Simulation summary

formula & system & theory & remark & result \\
\hline
Si(001)-(2×1):H surface (termination intact outside the sites involved) & band of the Ge-H stretch of GeH bonded to three Si (one mode per cell) at the reacting site before the step I* + H* → HI(g) (at facing atoms of two dimer rows (Si-I and Ge-H)), 2.4 nm² per periodic cell & DFT (PBEsol) & not checked against measurements; rough, from few k-points & integrated IR absorption intensity per cell, summed over both in-plane polarisations 38 km/mol \\
(101)-oriented alpha-cristobalite SiO2 with 4.9 Q3 Si-OH surface sites per nm² & band of the umbrella of CH3 bonded to C (6 modes per cell) at the reacting site after the step O-H* + Mo(NtBu)2(NMe2)2 → O-Mo(NtBu)2(NMe2)* + HNMe2, 1.6 nm² per periodic cell & r²SCAN+rVV10 & not checked against measurements; the product may have lower forms & out-of-plane IR intensity per cell 14 km/mol \\